D019 Al3Y (P6_3/mmc), r²SCAN geometry | r2SCAN meta-GGA | ρ₀λ product along a (constant mean free path approximation) 26.4 ×10⁻¹⁶ Ω m² | (ρ₀λ)_c, constant mean free path 11.0 ×10⁻¹⁶ Ω m² | resistivity-mean free path product ρλ in the constant-λ approximation (from the orientationally averaged conductivity) 18.0 ×10⁻¹⁶ Ω m²
B2Ir5Mg2Zn (P4/mbm), r²SCAN geometry | LAK | ρ₀λ product along a (constant mean free path approximation) 19.9 ×10⁻¹⁶ Ω m² | (ρ₀λ)_c, constant mean free path 7.16 ×10⁻¹⁶ Ω m² | resistivity-mean free path product ρλ in the constant-λ approximation (from the orientationally averaged conductivity) 12.5 ×10⁻¹⁶ Ω m²